HSE06 hybrid DFT run on MgHgSe2 (space group Cm) finished: smallest interatomic separation = 2.572 angstrom